Within DFT (r2SCAN), Co21B6Sb2 (Fm-3m) (remark: the crystal is unstable) is found to have an energy given off on taking up solid S of 1.12 eV per S atom. Within DFT (r2SCAN), cubic Co₂₁V₂B₆ (Fm-3m, No. 225) (remark: the crystal is unstable) is found to have an energy given off on taking up solid S of 2.14 eV per S atom.